Calculated properties

## TiIn (#51)
LDA results
⟨v_F⟩: 2.195 10⁵ m/s

## IGZO (InGaZnO4) (#160), -2% uniaxial strain parallel to [0001]
PBEsol results
remark: without LO-TO splitting
highest-frequency Γ mode without LO–TO splitting: 645 cm-1

## germanium ditelluride (GeTe2) (#164)
PBEsol results
N(E) within ~0.4 eV of E_F: 0.604 states/eV per atom

## Sn2Mo2SSe7 (#156)
rMS-RPBEl results
remark: doubtful: it includes the strain energy of another functional's geometry
E_f: -0.17 eV per atom

## Pb2AlNbO6 (#225)
HSE06 results
volume per atom: 12.0 Å³/atom

## ordered W0.25Mo0.75Se2 (#187), -0.75% uniaxial strain parallel to [11-20]
r2SCAN+D3(BJ) results
⟨ε_⊥⟩: 0.144 %

## BeCdGe2As4 (#82), -2% uniaxial strain parallel to [001]
r2SCAN results
calculated bandgap: 0.68 eV

## Pb5CdSe3Te3 (#156)
GFN1-xTB (tight binding) results
bulk modulus B_0: 74 GPa

## CsYS2 (#194)
rMS-RPBEl results
remark: doubtful: it includes the strain energy of another functional's geometry
E_f: -1.82 eV per atom

## V3Ag (#65)
HSE12s results
remark: doubtful: it relaxed to a cell whose proportions differ from the given one's by over 8%; without LO-TO splitting
highest-frequency Γ mode without LO–TO splitting: 265 cm-1

## Cs2MnCl5Br (#107)
r2SCAN results
volume per atom: 30.9 Å³/atom

## Na2SrGeBr6 (#146)
HSE06 results
volume per atom: 32.2 Å³/atom

## Ti4Ga3Si5 (#8)
PET-OMat-S (machine-learned potential) results
Hill-averaged shear modulus G_H: 84.27 GPa
Young's modulus E in the Hill approximation: 203.1 GPa
ν_H: 0.205
aggregate compressional wave velocity V_P: 6.759 km/s
transverse sound velocity v_t of the polycrystalline aggregate: 4.117 km/s
θ_D from the mean sound velocity: 548.3 K

## TiTa2Mo (P4/mmm)
HSE06 results
N(E) within ~0.2 eV of E_F: 1.001 states/eV per atom
⟨v_F⟩: 4.736 10⁵ m/s

## CaMg2Hg2 (#139)
HSE06 results
minimum optical phonon frequency ω_min at the Γ point (imaginary modes negative): 48.42 cm-1

## thortveitite-type scandium pyrogermanate (#12), (100) in-plane biaxial strain of +1.5%
optB88-vdW results
elastic strain energy: 3.329 meV/atom
avg. in-plane stress (+ = tension): 2.796 GPa